First-principles data

crystal, system, method, Si-Cl distance at the transition state (a bond that the reaction forms) [Å], Si-H distance at the transition state (a bond that the reaction forms) [Å], scissile Cl–H bond length in the transition structure [Å], scissile Si–Si bond length in the transition-state geometry [Å], transition-state imaginary frequency ν‡ (lower limit) [cm⁻¹]
(110)-oriented silicon in which every top surface atom carries one H atom, "etch step (*Si)(*SiH)2SiF + HCl(g) → (*SiH)2SiClF + *SiH (HCl breaking the Si-Si back bond), 1.25 nm² slab model", r²SCAN+rVV10, 2.69, 1.95, 1.50, 2.87, 510